First-principles data

Within PBEsol+U, SnSiO4 (F-43m) is found to have an electron effective mass of 0.48 m₀.
Within DFT (PBEsol), skutterudite BaFe4Sb12 is found to have an electronic density of states near the Fermi level (within about 0.4 eV) of 0.529 states/eV per atom, an electron spin polarization in an energy window around EF of -54.63 % and a largest single-site spin moment (m_max) of 0.505 μ_B.